We ran ωB97M-V/C-PCM//B3LYP-D4 with no outer waters on the reaction [Fe(H₂O)₆]³⁺ + C₂H₂N₃⁻ ⇌ [Fe(C₂H₃N₃)(OH)(H₂O)₄]²⁺ + H₂O in aqueous solution (ligand, in any protonation state: 1,2,4-triazole) (remark: the same calculation in ωB97M-V/SMD missed its lab check) and found that its log10 of the binding constant at 25 °C is 32.3.
When an O atom (bonded to 2 Ga and 1 Zn at 1.81 to 2.01 Å) in InGaZnO₄ in a low-density amorphous state at 5.24 g/cm³ (defect-free, melt-quenched sample 8) is calculated with r2SCAN with semicore states (remark: such values missed their lab check; a learned potential made the glass), the quadrupole coupling C_Q of ¹⁷O is 4.91 MHz.
We ran ωB97M-V//r2SCAN+rVV10 on the reaction Zn* + 2 F* + 2 Al(CH3)3(g) → Zn(CH3)2(g) + 2 AlF(CH3)2(g) at the added Zn atom (originally bonded to 5 F) on ZnF2(110) with one added ZnF2 unit (1.65 nm² cell) (remark: r2SCAN+rVV10 missed its lab check on which materials etch) and found that its overall reaction energy per atom removed is -0.13 eV.
We ran harmonic transition-state theory on RPBE//rev-vdW-DF2 on the reaction Al(N(CH3)2)2(acac)* → Al(N(CH3)2)2* + acac* on Al/Co-terminated CoAl(110) (acac: acetylacetonate) (remark: the reactant is unbound in this method, so this means little) and found that its log10 of the forward rate constant in s⁻¹ (200 °C) is 7.2, its log10 of the forward rate constant in s⁻¹ (300 °C) is 8.4 and its log10 of the forward rate constant in s⁻¹ (400 °C) is 9.3.